First-principles data

Q: What does r2SCAN with HSE06 band edges give for the Co_Mg defect in magnesium aluminate spinel (remark: this method missed its lab check on levels)?
A: The zero-phonon line energy E_ZPL for capture of an electron by the defect with charge +1 is 4.85 eV, the lattice relaxation energy for electron capture by the +1 charge state is 1.08 eV, the average phonon energy ⟨ħω⟩ for electron trapping at a defect of charge +1 is 89 meV, the lower bound on the Huang–Rhys factor S for electron capture in charge state +1 is 12.2, the classical nonradiative multiphonon (NMP) barrier for electron capture in charge state +1 is 3.28 eV and the luminescence band width at room temperature for capture of an electron by the defect with charge +1 is 0.75 eV.

Task: estimate the rev-vdW-DF2 result for loss of one Br atom from adsorbed CH3Br to the surface, forming CH3* and Br*, on Si-terminated WSi2(112) in the tetragonal phase.
Answer: C–Br distance in the transition state, breaking bond 2.38 Å, ν_imag of the transition state (magnitude, slab frozen) 319 cm^-1, q_Bader(ads) at the TS -0.22 e and change in forward activation energy on including zero-point energy -0.05 eV

Task: estimate the r2SCAN-D4//ωB97X-D3(BJ) result for the gas-phase dissociative ionization e⁻ + InH2(NHMe) → InH(NHMe) + H⁺ + 2 e⁻ (remark: not checked against measurements).
Answer: 0 K thermochemical limit for the reaction 16.54 eV

Task: estimate the DFT (r2SCAN) result for the H_i defect in alpha-quartz silica (charge +1, atom: Si with 4 O at 1.58 to 1.76 Å, 2.3 Å from the defect).
Answer: ground-state Bader charge of Si 3.22 e and Bader charge difference Δq of Si (defective minus pristine crystal) -0.01 e

Q: What does r2SCAN+rVV10 on r2SCAN geometries give for the recoil ejection of O from the surface of fluorinated monoclinic HfO2(001), with 7.6 bridging F per nm² (O bonded to 2 Hf atoms of the slab and 0.21 Å lower than the highest atom, initial velocity along the outward normal, 1.06 nm² supercell, T = 0 K) (remark: not checked against measurements)?
A: The energy required to fully detach neutral O without re-optimisation of any atomic positions is 9.86 eV.

Task: estimate the LAK + Boltzmann transport result for C adatom on bcc Mo(100), one per surface cell (in-plane cell area 159 Å²) (remark: the same calculation in r2SCAN missed its lab check; the bare face reconstructs in this cell).
Answer: degree of diffuse electron scattering, 1 - p (0 when purely specular) 0.738, slope of film resistivity versus inverse thickness per surface, thick-film limit 9.93 μΩ cm nm, diffuse surface scattering cross section per defect 16.7 Å² and excess ρ·t over the clean surface for a normalized defect density of 1 nm⁻² 2.24 μΩ cm nm

Q: What does r2SCAN ΔSCF on HSE06 geometries give for an O atom (bonded to 1 Si at 1.65 Å, 1 Hf at 2.22 Å and 1 Zr at 2.30 Å; 3.8 Å from the defect's centre; at the interface) at an O vacancy (charge +2; 0.4 Å into the orthorhombic Hf0.5Zr0.5O2 from the interface) in a stack of orthorhombic Hf0.5Zr0.5O2(100) on amorphous SiO2 (remark: atoms' shifts narrowly missed their lab check; one small model of the interface; the alloy is an ordered stand-in; atoms move off their sites)?
A: The core-level O 1s binding-energy shift (relative to the mean line inside the orthorhombic Hf0.5Zr0.5O2 without the defect) is 0.79 eV.

Q: What does RPBE ΔSCF on r2SCAN+rVV10 geometries give for a Cl atom (bonded to 3 Ru of the surface; one of 3 alike) of the adsorbed product of the step MoCl3* → MoCl2* + Cl* (earlier: MoCl5 dissociates at its bond to Cl, then the fragment gives Cl to the face) on bare Ru(0001) (coverage 0.99 per nm²) (remark: its lab check passed, but had no case like this; the product may have lower forms)?
A: The Cl 2p3/2 core-electron binding energy (CEBE) from EF on a scale anchored to one measured line is 198.90 eV.

Q: What does transition-state theory on PBE0-D3(BJ) give for the gas-phase reaction Si3H8 + NH3 → SiH2(SiH3)(NH2) + SiH4 (remark: not checked against measurements; the barrier from the reactants' complex may be much higher)?
A: The log10 of the rate per molecule in s⁻¹ at a co-reactant partial pressure of 100 Pa and 200 °C is -12.9, the log10 of the rate per molecule in s⁻¹ at a co-reactant partial pressure of 100 Pa and 300 °C is -10.1 and the log10 of the rate per molecule in s⁻¹ at a co-reactant partial pressure of 100 Pa and 400 °C is -8.2.

Q: What does r2SCAN on r2SCAN+rVV10 geometries give for a free-standing (110) film of 8 cation layers cut from monoclinic (P21/c) ZrO2 (with 1 × (O replaced by NH) on each face per 39 Å² cell) (remark: not checked against measurements; sensitive to the arrangement of H)?
A: The magnitude of the vacuum potential step across the slab is 0.00 eV.

Task: estimate the r2SCAN+rVV10 result for the reaction GeH4(g) → GeH3* + H* (dissociative adsorption) at the two atoms of one dimer (bare Si and bare Si) on clean Si(001)-2×1, with one Ge atom in the nearest like top site that isn't bonded to the site (2.36 nm² cell).
Answer: transition-state interatomic distance of the Ge–Si bond made in the reaction 2.95 Å, transition-state interatomic distance of the H–Si bond made in the reaction 1.60 Å, d(Ge–H) at the TS (bond cleaved) 1.82 Å and lower bound on the imaginary frequency of the transition state 199 cm^-1

Q: What does detailed balance with unit sticking on r2SCAN+rVV10//rev-vdW-DF2 give for the BH2OC(CF3)(CHC(CF3)(O)) adsorbate on Rh(211) (remark: the same calculation in rev-vdW-DF2 missed its lab check on binding energies; the slab's lower magnetic state isn't used)?
A: The common logarithm of the desorption rate coefficient k_des in s⁻¹ at 200 °C is -21.9, the common logarithm of the desorption rate coefficient k_des in s⁻¹ at 300 °C is -14.9 and the common logarithm of the desorption rate coefficient k_des in s⁻¹ at 400 °C is -9.9.

Task: estimate the transition-state theory on HSE06-D3(BJ)//r2SCAN+rVV10 result for the reaction GeH4(g) + H* → GeH3* + H2(g) (exchange with a surface group; the molecule's H atom bonds to the surface group's H atom, and the rest of the molecule stays on the surface) at a surface Al atom on H-covered AlN(0001) (H on three top atoms in four, 1.00 nm² cell) (remark: not checked against measurements).
Answer: lg(r/s⁻¹) per free surface site, gas → TS, 1 Torr, 1100 °C 3.5, lg(r/s⁻¹) per free surface site, gas → TS, 1 Torr, 1350 °C 3.5, lg(r/s⁻¹) per free surface site, gas → TS, 1 Torr, 1600 °C 3.6, log10(k/s⁻¹) from the adsorbed state at 1100 °C 8.7, log10(k/s⁻¹) from the adsorbed state at 1350 °C 9.2 and log10(k/s⁻¹) from the adsorbed state at 1600 °C 9.6

Task: estimate the rev-vdW-DF2//r2SCAN+rVV10 result for the reaction ZrCl2* + 2 F* → Zr vacancy + ZrF2Cl2(g) at a top Zr atom (originally bonded to already come out onto the surface, 6.4 Å from its site, and has 6 F) on fluorinated monoclinic ZrO2(-111), with 18.0 F per nm² (in a rebuilt form of the surface, 1.33 nm² cell) (remark: not checked against measurements; the surface has many rebuilt forms, and lower ones may exist; the surface is metastable, as it has a lower form).
Answer: desorption energy of the volatile etch product 1.94 eV

Task: estimate the ωB97M-V//r2SCAN+rVV10 result for the reaction SiCl2(g) → SiCl2* (addition to dangling bonds; one Si atom bonds to the bare site) at a bare C atom at a step's edge on stepped 4H-SiC(0001) surface with bilayer steps, H-terminated except at the reaction site (neighbouring C capped by H, 2.62 nm² simulation cell) (remark: not checked against measurements).
Answer: adsorption energy prior to reaction, negative for binding -0.36 eV and reaction energy from separated reactants to product -1.62 eV

Task: estimate the r2SCAN+rVV10 result for O adsorbed on clean cubic TaN(100), coverage 10.4 nm⁻² (0.77 nm^2 surface supercell) (remark: a rebuilt layer, which a real surface needn't reach; r2SCAN+rVV10's magnetism here may be an artefact; the slab may be too thin; the starting surface has a lower form).
Answer: mean q_Bader(Ta) before modification, lifted surface Ta bonded to 3 added O atoms 1.90 e, mean Bader charge after the modification, lifted surface Ta bonded to 3 O of the added atoms 2.79 e, average pre-modification Ta–N bond distance over the unbroken backbonds of lifted surface Ta coordinated to 3 added O 2.222 Å and final mean length of the Ta–N back bonds that survive modification, for surface Ta lifted and bonded to 3 added O 2.198 Å

Q: What does HSE06 ΔSCF on r2SCAN+rVV10 geometries give for a surface N atom (bonded to 2 H and Si, and to Ga of the adsorbate; donating an H bond to N; level with the adsorbate-free surface's top heavy atom) beside the adsorbed product of the step N-GaMe2* + NH3 → N-GaMe(NH2)* + CH4 (earlier: GaMe3 binds at N-H and loses Me as CH4) on β-Si3N4(0001) slab terminated by 6.0 NH2 and 6.0 NH per square nanometer of surface (surface coverage 0.67 nm⁻²) (remark: its lab check passed, but had no case like this; the product may have lower forms)?
A: The N 1s binding energy (referenced to the vacuum level of the adsorbate-free surface, calibrated to one measured line) is 403.07 eV and the N 1s BE shift from the substrate signal is 2.63 eV.

Q: What does r2SCAN+rVV10 give for the reaction GeH4(g) → GeH3* + H* (dissociative adsorption; GeH3 goes to the Ga rest atom and H to the Ga adatom) at an adatom and the nearest rest atom (bare Ga and bare Ga) on clean GaN(0001) 2x2, Ga adatom model (periodic surface cell, 1.05 nm²)?
A: The ZPE shift of the forward reaction barrier, from the adsorbed state is -0.10 eV, the ZPE correction to the transition state energy, referenced to the separated reactants is -0.07 eV, the ZPE correction to the adsorption energy of the unreacted adsorbed state is 0.02 eV and the ZPE contribution to the overall reaction energy, from the separated reactants to the product is 0.02 eV.

Q: What does HSE06-D3(BJ)//r2SCAN+rVV10 give for the reaction Zn* + 2 F* + SiH4(g) → Zn vacancy + ZnHF(g) + SiH3F(g) at a top Zn atom (originally bonded to 5 F) on ZnF2(110) (1.65 nm² cell) (remark: r2SCAN+rVV10 missed its lab check on which materials etch)?
A: The overall reaction energy, normalized per atom removed is 2.74 eV.

Q: What does ωB97M-V/SMD//B3LYP-D4 give for the third transition state in the aqueous cleavage of the Si-N bond of Si(NH2)2(OH)-NHSiH3 (a cluster model of silicon nitride) by HF with H3O⁺ (3 further explicit waters, etchant at 1 mol/L, its parts already together, associative path; at this point: Si-O forms)?
A: The Si(central)–N(leaving) Wiberg index is 0.74, the intrinsic atomic orbital partial charge on the central silicon atom is 1.84 e, the leaving N atom charge (IAO) is -1.21 e and the Wiberg index for the partially formed Si-O bond is 0.08.

Task: estimate the DLPNO-CCSD(T)/CBS//B3LYP-D4 plus ωB97M-V/SMD solvation with no outer waters result for the aqueous ligand substitution [VO(O2)(OH)2]⁻ + H2O2 → [VO(O2)2(H2O)]⁻ + H2O (ligand, in any protonation state: peroxide) (remark: not checked against measurements, and ωB97M-V/SMD's mean absolute error on binding constants is 8.1 log units; a large T1 diagnostic).
Answer: log K at 25 °C 7.2

Q: What does ωB97M-V//ωB97X-D3(BJ) give for SbFBr2⁺ → SbBr2⁺ + F (gas phase) (remark: not checked against measurements)?
A: The E_diss at 0 K is 2.55 eV.

Task: estimate the r2SCAN-D4//ωB97X-D3(BJ) result for gaseous OsS2 (name: osmium disulfide) (remark: the singlet is spin-contaminated, so the true gap is probably about twice this).
Answer: electronic energy difference (singlet minus triplet) 0.18 eV

Q: What does DLPNO-CCSD(T)/CBS//B3LYP-D4 plus ωB97M-V/SMD solvation give for the transformation of CH3C(O)OOH plus SiH3F into CH3COOH plus SiH2F(OH) under aqueous conditions (1 M undissociated species in pure water, implicit solvent only) (remark: checked against only a few measurements)?
A: The Gibbs free energy change for the reaction at 25 °C is -455.7 kJ mol⁻¹.